DFT results

* niobium(IV) selenide, two-dimensional (2D) nanosheet: DFT-PBE work function φ 5.5 eV
* NbSSe, sheet, +3% biaxial strain in its plane: DFT-PBE (remark: doubtful) work function φ 6.1 eV
* IrMoS4, two-dimensional (2D) nanosheet: DFT-PBE work function φ 4.8 eV
* ZrVSe2Te2, sheet: PW91 (remark: doubtful) work function φ 4.8 eV
* SnHfS2Se2, two-dimensional (2D) nanosheet: DFT (LDA) (remark: doubtful) work function φ 6.2 eV
* MoReSe4, two-dimensional (2D) nanosheet: DFT-PBEsol work function φ 4.4 eV
* Sn2Pt2S4Te3Se, two-dimensional (2D) nanosheet, uniaxial strain of +4.5% parallel to the shortest primitive vector, no Poisson relaxation: DFT-PBEsol (remark: doubtful) work function φ 4.8 eV
* HfSnTe2Se2, two-dimensional (2D) nanosheet: DFT-PBE (remark: doubtful) work function φ 5.4 eV